Computed values

Formula & Symmetry & System & Theory & Remark & Formation energy [eV] \\
\hline
Cd3S2Se & P3m1 & neutral S vacancy (site 1 of 2), 54-atom cell, from the pure elements & r2SCAN+D3(BJ) & doubtful: it includes the strain energy of another functional's geometry & 3.49 \\